| formula | system | theory | highest Hirshfeld spin population on one Cl atom | Hirshfeld spin population on the tetrahydrofuran ligand |
|---|---|---|---|---|
| gaseous LaCl3(thf)⁺ | doublet, cation of: trichloro(tetrahydrofuran)lanthanum | ωB97X-D3(BJ) | 0.51 | 0.00 |